(102) MnPd₁₂Bi₃ surface [P4/mmm] by r²SCAN → E_surf 1.37 J/m²
MnSb₄O₁₂ [P1] by r²SCAN+U, Reuss's bound at 300 K → bulk modulus at 300 K (Reuss average, r2SCAN+U) 118.8 GPa